First-principles data

- scheelite-type BaWO₄: DD-RSH-CAM theoretical widest band gap in the vicinity of the Fermi level 7.922 eV, theoretical electronic gap between occupied and empty levels 7.922 eV
- KScO₂(112̄0) surface [P6₃/mmc, No. 194], 8.0-Å-thick slab: MACE-MPA-0 (machine-learned potential) specific surface energy 0.87 J/m²
- Ti₃GaN(100) surface [P4/mbm, No. 127], 14.1-Å-thick slab: r²SCAN+SOC theoretical electronic band gap 0.00 eV
- Sc₃GeS₂ [P3̄m1, No. 164]: DFT-HSE06 DOS near EF (about ±0.4 eV) 0.299 states/eV per atom
- PdCuGaO₄ [Imma, No. 74]: mBEEF theoretical widest band gap in the vicinity of the Fermi level 0.215 eV, theoretical electronic gap between occupied and empty levels 0.215 eV
- MoCr [Cmmm, No. 65]: DFT-PBEsol DOS near EF (about ±0.2 eV) 0.765 states/eV per atom, average vF 5.549 10⁵ m/s
- La3NiInS7 [P63], Cl substituting for S (site 1 of 3), 1 in 14: DFT (LDA) (remark: not the ground state; doubtful: it includes the strain energy of another functional's geometry) substitution energy E_sub -0.36 eV
- ordered Zr₂Ga₀.₅Al₀.₅ [P4/mcc, No. 124], Zn on the Ga site, 1 of 4 replaced: PET-MAD-S 1.6 (machine-learned potential) substitution energy E_sub 0.94 eV
- Mg₂Au [Pnma, No. 62]: DFT-r2SCAN DOS near EF (about ±0.4 eV) 0.315 states/eV per atom
- ordered HfS₁.₄Se₀.₆, two-dimensional structure: MS-PBEl IP 6.10 eV
- FePd₅(010) surface [Cmmm, No. 65], 5.7-Å-thick slab: DFT-PBEsol work function 5.00 eV
- Ti₃Ir₂In₃(101̄0) surface [P6̄2m, No. 189], 12.6-Å-thick slab: r²SCAN+SOC DOS near EF (about ±0.2 eV) 0.535 states/eV per atom
- Sc3In2Al3N8 [P3m1], neutral N vacancy (next to 3 Al and 1 In), 48-atom cell, from the pure elements: DFT-r2SCAN formation energy 4.32 eV
- Ca3Co4Ga2 [C2/m], (010) surface, 8.2 Å film: DFT-HSE06 DOS near EF (about ±0.2 eV) 0.285 states/eV per atom, spin polarization around the Fermi energy 42.29 %, largest local magnetic moment (spin contribution) 1.966 μ_B
- MoRuGe(112̄0) surface [P6̄m2, No. 187], 4.2-Å-thick slab: HSEsol+SOC (remark: doubtful: it includes the strain energy of another functional's geometry) specific surface energy 2.56 J/m²
- In2Ga2PAs3 [Fmm2]: DFT-r2SCAN a-axis length 8.215 Å, b-axis lattice constant 8.240 Å, lattice constant c 11.74 Å